With WC, we obtain for the (110) surface plane of NV2 (I4_1/amd, no. 141) (4.2 Å thick film) (remark: doubtful: it includes the strain energy of another functional's geometry) a surface formation energy of 3.1 J m-2.